Simulation summary

YSc4(110) surface in I4/m, 15.5 Å film
functional: HSE
average DOS within approximately ±0.2 eV of the Fermi level: 1.340 states/eV per atom

MnRh2Al3(101) surface in P4/mmm, 11.2 Å film
functional: r²SCAN
remark: doubtful
specific surface energy: 2.33 J/m2

Cd2Zn2Hg2S3Se3 in Cm
functional: WC
remark: doubtful: it includes the strain energy of another functional's geometry
mixing energy relative to Cd2Hg4S3Se3 and Cd2Zn4S3Se3 in the Cm structure: 12.39 meV per atom

LaIrSiN in P4/nmm, carbon atom occupying a nitrogen lattice site, 1 in 8
functional: v2-sregTM
average DOS within approximately ±0.4 eV of the Fermi level: 0.317 states/eV per atom

AlNbO4 in I41md, Ge substituting for Al, 1 in 6
functional: r²SCAN
substitution energy E_sub: 4.86 eV

CaY2In9 in P4/mmm, Ag substituting for In (site 1 of 4), 1 in 18
functional: r²SCAN+SOC
substitution energy E_sub: 0.21 eV

RhAl2(10-10) surface in P-62m, 12.3 Å film
functional: HSE
electron work function: 4.65 eV

CrMnPd6 in P4/mmm, iron atom occupying a manganese lattice site, 1 in 4
functional: r²SCAN
average DOS within approximately ±0.4 eV of the Fermi level: 1.055 states/eV per atom
spin polarization ratio near the Fermi energy: 18.87 %
total spin moment per cell: 32.45 μB
maximum local spin moment: 4.303 μB